First-principles data

Ti3RuPd4 in P4/mmm by r2SCAN meta-GGA -> density of states within about 0.2 eV of the Fermi level 0.490 states/eV per atom
MgAg2Cu, (110) film, about 11 Å thick, with Li for the outermost Ag by HSE06 hybrid DFT -> calculated band gap 0.00 eV
Sn2Ge13Si in #8, neutral vacancy on the Ge sublattice (site 11 of 13), 32-atom supercell, referenced to the pure elements by HSE06 hybrid DFT (remark: doubtful: it includes the strain energy of another functional's geometry) -> defect formation energy 2.06 eV
Sn2Ge5Si in #156, Sb on the Sn site (next to 4 Ge), Sb doping level: 12.5% by r2SCAN meta-GGA -> lattice constant a 4.169 Å, lattice constant c 13.59 Å, mean distance from the doped site to its 4 nearest neighbours 2.665 Å, change in volume per atom 0.605 %
SnGe4 in #74, Sb on the Sn site, sublattice concentration 1/6 by GGA-PBEsol -> density of states within about 0.4 eV of the Fermi level 0.203 states/eV per atom
Co2AgAl2 in #160, Ga on the Al site (next to 3 Ag, 6 Al and 3 Co), sublattice concentration 1/14 by r2SCAN meta-GGA (remark: doubtful: the cells may be in different spin or electronic states, so their differences needn't come from the stated change) -> density of states within about 0.4 eV of the Fermi level 0.537 states/eV per atom, spin polarisation near the Fermi level -38.40 %, net spin moment of the cell 20.51 μB
Nb6Mn3O11 in #164, neutral vacancy on the O sublattice (next to 4 Nb), 40-atom supercell, referenced to the pure elements by r2SCAN meta-GGA (remark: not the ground state) -> defect formation energy 6.66 eV
SrZnGa2Sn in #44, (100) facet, d_slab = 6.7 Å by r2SCAN meta-GGA (remark: doubtful) -> density of states within about 0.2 eV of the Fermi level 0.477 states/eV per atom